freestanding (111)-oriented ZrO<sub>2</sub> thin film 6 cation layers thick, cut from the ferroelectric orthorhombic Pca2_1 phase, polar axis c, with 1 × (OH⁻ added on the positive face and H⁺ added on the negative face), doped with 1 Ti for Zr per 46 Å² cell, dopants in the middle layers by PBEsol on r2SCAN+rVV10 geometries (remark: not checked against measurements) => solution energy (taking up rutile TiO2 and giving off monoclinic ZrO2) 0.389 eV per Ti